Computed values

DFT-PBE gives Li₃PS₄ (space group I4̄2m) a heat of formation of -0.94 eV atom⁻¹.